DFT results

We ran LAK + Landauer transport on F at the asymmetric 60° grain boundary (-9 3 4)/(-5 -1 20) in C11b MoSi2 (most stable arrangement found, 3.32 solute atoms per nm²) (remark: the same calculation in r2SCAN missed its lab check on pure metals' clean boundaries; the solute changed the boundary's structure; a lower structure may exist; sensitive to the cell, as the crystal has few channels; may not be converged) and found that its segregation-induced change in GB specific resistance is 45.0 fΩ m², its specific resistance is 71.2 fΩ m², its mean electron reflectivity seen from the (-9 3 4) grain is 88.2 %, its mean electron reflectivity seen from the (-5 -1 20) grain is 89.7 % and its areal Landauer conductance is 0.01249 ×10¹⁵ S/m².

We ran LAK + Landauer transport on carbon as an impurity at the Σ = 11 (332) symmetrical tilt boundary about [1-10] in b.c.c. molybdenum (at interstitial sites, 1.07 atoms nm⁻² of solute) (remark: the same calculation in r2SCAN missed its lab check on pure metals' clean boundaries; may not be converged) and found that its segregation-induced change in GB specific resistance is 0.024 fΩ m², its specific resistance is 0.981 fΩ m², its average probability of electron reflection is 53.2 % and its areal Landauer conductance is 0.5421 ×10¹⁵ S/m².

When C at the Σ17 (410)[001] symmetric tilt grain boundary in fcc Cu (at interstitial sites, 3.79 atoms nm⁻² of solute) is calculated with r2SCAN + Landauer transport (remark: this method missed its lab check on pure metals' clean boundaries; may not be converged), the segregation-induced change in GB specific resistance is 0.41 fΩ m², the specific resistance is 0.539 fΩ m², the average probability of electron reflection is 38.0 % and the areal Landauer conductance is 0.7051 ×10¹⁵ S/m².

We ran LAK + Landauer transport on Al at the (221)[1-10] Σ9 STGB of fcc Rh (dopant on Rh site, 2.31 dopant atoms/nm²) (remark: the same calculation in r2SCAN missed its lab check on pure metals' clean boundaries; may not be converged) and found that its segregation-induced change in GB specific resistance is 0.121 fΩ m², its specific resistance is 0.517 fΩ m², its average probability of electron reflection is 54.1 % and its areal Landauer conductance is 1.045 ×10¹⁵ S/m².

When C solute at an asymmetric (8 -9 1 5)/(4 -3 -1 -15) boundary (θ = 86°) in HCP Ru (most stable arrangement found, 7.72 solute atoms per nm²) is calculated with r2SCAN + Landauer transport (remark: this method missed its lab check on pure metals' clean boundaries; the solute changed the boundary's structure; a lower structure may exist), the segregation-induced change in GB specific resistance is 0.044 fΩ m², the specific resistance is 0.858 fΩ m², the mean electron reflectivity seen from the (8 -9 1 5) grain is 55.6 %, the mean electron reflectivity seen from the (4 -3 -1 -15) grain is 61.3 % and the areal Landauer conductance is 0.6813 ×10¹⁵ S/m².

We ran PBEsol + Landauer transport on a symmetric Σ9 (221)[1-10] tilt boundary with P-for-Al substitution in NiAl (CsCl prototype) (solute coverage 1.35 atoms/nm²) (remark: the same calculation in r2SCAN missed its lab check on pure metals' clean boundaries; a lower structure may exist; may not be converged) and found that its segregation-induced change in GB specific resistance is -0.060 fΩ m², its specific resistance is 1.01 fΩ m², its average probability of electron reflection is 51.7 % and its areal Landauer conductance is 0.5138 ×10¹⁵ S/m².

We ran LAK + Landauer transport on Cu on the Ru site at the Σ3 (112)[1-10] symmetric tilt grain boundary of CsCl-type RuAl (solute coverage 2.29 atoms/nm²) (remark: the same calculation in r2SCAN missed its lab check on pure metals' clean boundaries; may not be converged) and found that its segregation-induced change in GB specific resistance is 0.292 fΩ m², its specific resistance is 0.989 fΩ m², its average probability of electron reflection is 57.4 % and its areal Landauer conductance is 0.5809 ×10¹⁵ S/m².

We ran LAK + Landauer transport on the C54 TiSi2 (113) twin boundary with P substituting for Ti (2.79 solute atoms per nm², axes named a < b < c) (remark: the same calculation in r2SCAN missed its lab check on pure metals' clean boundaries; may not be converged) and found that its segregation-induced change in GB specific resistance is 0.72 fΩ m², its specific resistance is 2.38 fΩ m², its average probability of electron reflection is 59.0 % and its areal Landauer conductance is 0.2477 ×10¹⁵ S/m².